Calculated properties

Calculations on monoclinic K3Mg2ZnAs3O12 (C2, No. 5) with DD-RSH-CAM yield a calculated band gap of 8.58 eV.
Calculations on Te_P (site 3 of 4) in tetragonal Hf4Ni3P8 (P-4m2, No. 115) (dopant: Te, 12.5%) with DFT-r2SCAN yield a lattice constant a of 3.607 Å, a lattice constant c of 18.12 Å, a mean distance from the doped site to its 2 nearest neighbours of 2.516 Å and a change in volume per atom of 6.381 %.